DFT results

When L21 InNi2Zr is calculated with PET-OMAD-S (machine-learned potential), the polycrystalline P-wave velocity is 4.941 km s⁻¹, the aggregate shear-wave velocity VS is 2.482 km s⁻¹ and the elastic Debye temperature θD is 335.1 K.
We ran WC on rocksalt lanthanum antimonide (space group Fm-3m) and found that its density of states within about 0.4 eV of the Fermi energy is 0.191 states/eV per atom.